DFT results

formula & space group & case & method & remark & result \\
\hline
β-trisilicon tetranitride & - & Al$_{\mathrm{Si}}$-O$_{\mathrm{i}}$ complex, charge 0, spin 1/2, about C1 symmetry, nucleus: N with 1 O at 1.44 Å, 2 Si at 1.78 to 1.81 Å and 1 Al at 1.99 Å, 1.44 Å from the atom with the most spin & HSE06 hybrid DFT & - & principal component of A(¹⁴N) with the smallest absolute value -1.28 MHz; ¹⁴N principal hyperfine coupling constant (middle by magnitude) -2.13 MHz; largest-magnitude principal value of the ¹⁴N hyperfine tensor 8.64 MHz; core-polarization contribution to the ¹⁴N isotropic hyperfine coupling constant -2.10 MHz \\
bare Ir(111) & - & F atom (bonded to Mo; F-Mo 1.86 Å) of intact adsorbed MoF6, coverage 0.98 per nm² & r²SCAN ΔSCF on r²SCAN+rVV10 geometries & its lab check passed, but had no case like this; partly dissociated, with a bond stretched by over 18%; a charge-transfer final state, so the main line may lie higher & binding energy E$_b$ of the fluorine 1s level with respect to the Fermi energy after calibration to one experimental line 682.81 eV \\
gas-phase reaction SnCl3(OH) → SnCl3 + OH & - & - & CCSD(T)//PBE0-D3(BJ) & not checked against measurements & ΔH$_{diss}$(298 K) of the bond 359.9 kJ/mol \\
amorphous In-Ga-Zn oxide (In:Ga:Zn = 1:1:2) & - & O atom (bonded to 2 In, 1 Ga and 1 Zn; 3.65 Å from the defect) at interstitial H (charge -1; as a hydroxyl; nearest metals Ga at 2.5 Å, Zn at 2.8 Å, In at 2.9 Å, Ga at 3.0 Å and Zn at 3.3 Å) & LAK on r²SCAN geometries & such values missed their lab check; a learned potential made the glass; metals trap two of the electrons, and in HSE06 such forms are almost never as stable as charge +1; includes a lasting rearrangement of the glass & C_Q(¹⁷O) 1.54 MHz \\
chlorinated monoclinic HfO2(-111), with 2.3 terminal Cl and 6.9 bridging Cl per nm² & - & - & HSE06//r²SCAN+rVV10 & a thin slab's edges, which may be those of its other face & valence band maximum relative to vacuum -8.45 eV; E$_{CBM}$ − E$_{vac}$ -4.04 eV \\
gaseous GeCl(OH)3⁺ & - & doublet, cation of: chlorotrihydroxygermane & ωB97X-D3(BJ) & - & maximum bond angle θ(O-Ge-O) 118 degrees \\
cubic Al (aluminium) & Fm$\bar{3}$m, no. 225 & cleavage along a (111) plane doped with P at Al sites, phosphorus sheet concentration 3.63/nm², equivalent to 1 in every 4 primitive planar cells, neutral supercell, split at an interlayer distance of 2.30 Å & r2SCAN meta-GGA & - & rigid-body separation energy E$_{sep}$ at a crack opening of 2.2 Å 1.491 J/m^2; rigid separation energy in the large-separation limit 1.687 J/m^2 \\
Al$_{0.67}$Sc$_{0.33}$N in the sodium chloride structure with Ca occupying 8.33% of the cation positions and O occupying 8.33% of the anion positions & - & stress-free, Al$_{28}$Sc$_{16}$Ca$_4$N$_{44}$O$_4$ SQS supercell, one configuration & DFT (PBEsol) & the same calculation in r2SCAN+rVV10 missed its lab check & total energy relative to the wurtzite structure 63.7 meV per formula unit \\
the first transition state in the aqueous cleavage of the Si-O bond of SiF3-OSi(OH)2F (a cluster model of SiO2) by HF2⁻ & - & 3 further explicit waters, etchant at 1 mol/L, associative path; at this point: Si-F forms and H transfer & ωB97M-V/SMD//B3LYP-D4 & - & Wiberg bond order between the central Si and the leaving O 0.75; IAO charge on the central Si atom 2.10 e; intrinsic atomic orbital (IAO) charge of the departing oxygen -1.02 e; Wiberg bond index of the forming Si–F bond 0.19 \\
dissociation of adsorbed BF into B* and F* on Mo(321) at a B precoverage of 23.4 nm⁻² & - & A = 1.11 nm² & rev-vdW-DF2 & not checked against measurements; the surface itself rearranges; the layer rearranges into a lower form than its reference; the layer has a lower arrangement that the search missed & reaction energy with each species adsorbed separately 0.52 eV \\
bare W(110) & - & reaction Ru(EtCp)2 → C14H17Ru* + H* (by C-H scission; Ru(EtCp)2 = bis(ethylcyclopentadienyl)ruthenium), 1.13 nm² cell & RPBE//r²SCAN+rVV10 & not checked against measurements & E(adsorbed products) − E(separated reactants) -1.50 eV \\
monolayer MoS2, with one top S in 16 missing & - & etch step NF3(g) → F (on 2 Mo) + NF2 (near the surface, with no covalent bond to it) (NF3 breaking its N-F bond), in-plane cell area of 1.40 nm² & rev-vdW-DF2//r²SCAN+rVV10 & not checked against measurements; the path was followed in a higher electronic state & energy barrier from the adsorbed reactants to the transition state 0.16 eV; E(TS) − E(separated reactants) -0.02 eV; backward barrier 1.63 eV; overall E$_a$ (max. rise from any state to a later state) 0.16 eV \\
cubic boron monoarsenide & - & Cr$_{\mathrm{i}}$ defect, neutral charge state, defect density 1×10²⁰ cm⁻³ & HSE06 (partly with r²SCAN force constants) + T-matrix and Boltzmann transport & the same calculation in r2SCAN missed its lab check; from a small supercell, whose images affect the defect strongly & mean defect-induced phonon scattering rate at 1.5 THz 0.45 ns⁻¹; mean defect-induced phonon scattering rate at 2 THz 1.7 ns⁻¹; mean defect-induced phonon scattering rate at 3 THz 17 ns⁻¹; mean defect-induced phonon scattering rate at 4 THz 140 ns⁻¹; mean defect-induced phonon scattering rate at 6 THz 120 ns⁻¹; mean defect-induced phonon scattering rate at 8 THz 93 ns⁻¹ \\
zincite (zinc monoxide) & - & N$_{\mathrm{i}}$ defect & DD-RSH-CAM & this charge state isn't settled & shortest N–O separation, defect charge +3 1.22 angstrom; shortest N–O separation, defect charge +1 1.22 angstrom; shortest N–O separation, defect charge 0 1.35 angstrom \\
fluorinated monoclinic ZrO2(-111), with 18.0 F per nm² & - & etch step *ZrF5 + HF(g) → *ZrF5-F + H (on 1 O) (HF splitting its H-F bond), 1.33 nm² cell & r²SCAN+rVV10 & not checked against measurements; other bonds change too; the surface is metastable, as it has a lower form & energy of the same dissociation (from the separated reactants to its lowest product found, which may be bonded otherwise than in the equation) 0.12 eV \\
the gas-phase dissociation SeI4⁺ (rearranged) → SeI3⁺ + I & - & - & ωB97M-V//ωB97X-D3(BJ) & not checked against measurements & dissociation energy (T = 0 K) 0.52 eV \\